hexagonal Al$_3$NbO$_6$ in #194; HSE06; theoretical energy band gap: 2.46 eV
trigonal GeInSe$_3$ in #162; HSE06; theoretical minimum direct band gap: 1.71 eV
rhombohedral GeHfLi$_2$Rh$_2$SiTi in #160, temperature: 300; Boltzmann equation in PET-OMat, on a structure that the potential relaxed and DFT didn't; mean lattice thermal conductivity κ$_L$ at 300 K (BTE, machine learning potential): 9.62 W m-1 K-1; κ$_L$ along the highest-κ$_L$ direction (BTE, MLIP, 300 K): 10.26 W m-1 K-1; lattice contribution to the thermal conductivity at 300 K, minimized over direction (Boltzmann equation, ML interatomic potential): 8.35 W m-1 K-1; anisotropy factor κ$_{lat}$(max)/κ$_{lat}$(min) at T = 300 K from the BTE with MLIP force constants: 1.23; isotopically pure mean κ$_L$ at 300 K (MLIP, BTE): 9.76 W m-1 K-1; average phonon linewidth-to-frequency ratio at 300 K from the Boltzmann transport equation with a machine-learned interatomic potential: 0.74 %
WBO4 in I41/amd, temperature: 300; r²SCAN+U (remark: without scattering by spins); largest eigenvalue of κ$_{lat}$ (r2SCAN+U, phonon BTE, T = 300 K): 57.39 W m-1 K-1; r2SCAN+U BTE mean phonon thermal conductivity at 300 K neglecting phonon-isotope scattering: 45.97 W m-1 K-1; a-axis lattice thermal conductivity κ$_{lat}$ at 300 K (r2SCAN+U, phonon BTE): 39.25 W m-1 K-1; b-axis lattice thermal conductivity κ$_l$ at T = 300 K from Boltzmann transport theory at the r²SCAN+U level: 39.25 W m-1 K-1; phonon thermal conductivity in the c direction at 300 K from the BTE with r2SCAN+U force constants: 57.39 W m-1 K-1
hexagonal NpTiU in #187; r2SCAN; V/N: 18.0 Å³ per atom
ZnB₂O₄ (1 0 1) in I4̄; r2SCAN (remark: may be polar); surface energy per unit area: 1.33 J/m2
orthorhombic trifluorosulfonium tetrafluoroborate ((SF$_3$)(BF$_4$)) in #62; HSE06; theoretical energy band gap: 7.60 eV
orthorhombic N$_3$O$_{13}$Ti$_{10}$ in #63; r2SCAN; V/N: 11.1 Å³ per atom
orthorhombic Cu$_2$HfMgO$_4$ in #58; r²SCAN+U; ρ$_{calc}$: 6.53 g/cm3; formation energy ΔE$_{cp}$ relative to the most competing phases: 46 meV per atom
trigonal Cl$_4$Co$_3$O$_5$Si$_2$ in #157; r²SCAN+U+rVV10; ρ$_{calc}$: 3.65 g/cm3; formation energy ΔE$_{cp}$ relative to the most competing phases: 89 meV per atom
wurtzite-stannite CdCu$_2$S$_4$Si, temperature: 600, bands: hse06, doping: 21; Boltzmann transport at a constant relaxation time (r²SCAN's bands fitted to HSE06's, with spin-orbit coupling); peak thermoelectric power factor (PF) for electrons at 600 K with a constant relaxation time of 10 fs: 5.5 μW/(cm K²); maximum n-type power factor along the best axis at 600 K (τ = 10 fs): 7.2 μW/(cm K²); n-type power factor anisotropy at 600 K (best-axis peak over worst-axis value at the same doping): 1.8; p-type Seebeck coefficient S (CRTA, p = 10²¹ cm⁻³, T = 600 K): 140 μV/K; conductivity mass for p-type doping of 10²¹ cm⁻³ at 600 K: 1.69 m_0; N$_v$*K* (p = 10²¹ cm⁻³, T = 600 K): 2.1
monoclinic CaCrO$_6$TcY in #4; r²SCAN+U; theoretical Kane energy E$_P$ of the lowest direct interband transition: 0.03 eV; theoretical energy of the absorption threshold above the fundamental gap: 0.89 eV; birefringence Δn at 589 nm: 0.074; 589 nm refractive index: 2.62